Computed values

## Ba₃ScNp₂O₉ (Cm)
r²SCAN results
hole effective density of states (Nv) at 300 K: 6e+20 per cm³
ΔE to next VB (same spin): 0.01 eV
ΔE to VB top of opposite spin: 0.29 eV

## Mn₂OF₃ (Amm2)
r2SCAN+U results
nearest-neighbour bond length d(Mn–O): 1.89 Å
nearest-neighbour bond length d(Mn–F): 2.04 Å

## Mg₂In₂SeS₄ (P-3m1)
r2SCAN+rVV10 results
conduction-band effective mass: 0.21 m_e

## PdPtCuGa (Pmmm)
r²SCAN results
nearest-neighbour bond length d(Pd–Cu): 2.64 Å
nearest-neighbour bond length d(Pt–Ga): 2.64 Å

## Ba3Bi2F12 (P1)
r2SCAN + SOC results
SOC-induced valence-band spin splitting: 27 meV
α (VB spin splitting): 0.13 eV Å
conduction-electron spin splitting: 670 meV

## Sr₂VS₄ (P2₁/m)
r2SCAN+rVV10 results
V/N: 24.6 Å³ per atom

## K₃TlCl₆ (P2₁/c)
r2SCAN+rVV10 results
mh at 3° to the (001) plane normal: 6.3 m_e
mh* perpendicular to that direction: 32 m_e

## LaPd9Zn3 (C2/m)
r²SCAN results
nearest-neighbour bond length d(Pd–Zn): 2.55 Å
nearest-neighbour bond length d(La–Pd): 3.11 Å

## Mg₂HfVO₆ (P1)
r2SCAN+U results
computed bandgap: 1.25 eV

## PbS (P63/m)
r2SCAN shifted to the HSE06 gap + SOC results
computed blueshift of the absorption onset from the bandgap: 0.11 eV
absorption threshold for vertical transitions at α = 10 μm⁻¹: 1.88 eV
optical absorption coefficient for vertical transitions at a wavelength of 589 nm: 20 per μm
ideal solar cell efficiency for a 0.5 μm thick absorber with direct absorption only: 26.7 %

## SrCoF₄ (Ama2)
r2SCAN+U results
number of electrons in occupied 3d states per Co atom: 7.1
occupied Co 3d band center relative to the valence band maximum: -2.16 eV
number of electrons in occupied 2p states per F atom: 5.8
occupied F 2p band center relative to the valence band maximum: -4.06 eV

## Cs₈HfMo₆O₂₄ (C2/m)
r²SCAN results
computed bandgap: 4.49 eV